{"formula": "orthorhombic B4TaW3", "sg": "Amm2", "xc": "GGA-PBEsol", "cell volume per atom [Å3/atom]": 10.5}
{"formula": "monoclinic Nb4Ni9Ti2", "sg": "C2/m", "xc": "GGA-PBEsol", "aggregate shear-wave velocity VS [km s⁻¹]": 2.561, "Debye temperature ΘD from the average sound velocity [K]": 366.5}
{"formula": "rhombohedral HNbS2", "sg": "R3m", "xc": "DD-RSH-CAM", "theoretical Eg (direct) [eV]": 2.786}
{"formula": "tetragonal Ge4PtS3Te2", "sg": "I4mm", "xc": "DFT-LDA", "D(E) averaged from about 0.2 eV below to about 0.2 eV above EF [states/eV per atom]": 0.351}
{"formula": "monoclinic Br4Cs2O2Pu", "sg": "C2/m", "xc": "HSE", "largest local magnetic moment (spin contribution) [Bohr magnetons]": 2.332}
{"formula": "tetragonal Na2O4SbTl", "sg": "I-42m", "xc": "HSE", "cell volume per atom [Å3/atom]": 17.3}
{"formula": "orthorhombic B2Fe5Zr", "sg": "Immm", "case": "treated as non-magnetic", "xc": "TM", "D(E) averaged from about 0.2 eV below to about 0.2 eV above EF [states/eV per atom]": 1.578}
{"formula": "tetragonal Ag4Bi3Cd4Sb", "sg": "I4mm", "xc": "r²SCAN", "D(E) averaged from about 0.4 eV below to about 0.4 eV above EF [states/eV per atom]": 0.312, "Hill shear modulus [GPa]": 9.57, "aggregate Young's modulus Y (VRH) [GPa]": 27.24, "elastic stiffness coefficient c11 [GPa]": 62.37, "elastic stiffness coefficient c12 [GPa]": 54.90, "elastic stiffness coefficient c13 [GPa]": 54.94}
{"formula": "orthorhombic AuHfNi2Zr", "sg": "Cmmm", "case": "(001) plane strained biaxially by +1%", "xc": "r²SCAN", "remark": "doubtful", "D(E) averaged from about 0.2 eV below to about 0.2 eV above EF [states/eV per atom]": 0.560}
{"formula": "tetragonal Co3Fe", "sg": "P4/mmm", "xc": "DFT-LDA", "remark": "not the ground state; doubtful", "cell volume per atom [Å3/atom]": 9.7}
{"formula": "tetragonal AlNaSe4Si", "sg": "I-4", "xc": "GGA-PBEsol", "elastic stiffness coefficient c13 [GPa]": 17.96, "elastic stiffness coefficient c33 [GPa]": 24.07, "elastic stiffness coefficient c44 [GPa]": 16.49, "Poisson's ratio (Voigt–Reuss–Hill average)": 0.278, "polycrystalline P-wave velocity [km s⁻¹]": 3.244, "aggregate shear-wave velocity VS [km s⁻¹]": 1.798}
{"formula": "orthorhombic Al3AsSb2", "sg": "Cmcm", "case": "+1.2% uniaxial strain parallel to [001]", "xc": "r²SCAN", "cell volume per atom [Å3/atom]": 21.8}
{"formula": "cubic AgCu4Dy", "sg": "F-43m", "case": "(111) plane strained biaxially by +2%", "xc": "GGA-PBEsol", "average in-plane stress (tensile positive) [GPa]": 3.003}
{"formula": "rhombohedral Al3As6In4Sb", "sg": "R3m", "xc": "SOGGA", "E_form [eV/atom]": -0.17}
{"formula": "rhombohedral AgAu2Sn", "sg": "R3m", "case": "keeping the Au2CuSn lattice", "xc": "r²SCAN", "D(E) averaged from about 0.2 eV below to about 0.2 eV above EF [states/eV per atom]": 0.277, "mean carrier speed at the Fermi energy [10⁵ m/s]": 11.53}
{"formula": "monoclinic C13H10N4Te5", "sg": "C2", "xc": "r2SCAN+D4+SOC", "hole effective mass (harmonic mean over directions) [m_e]": 1.320}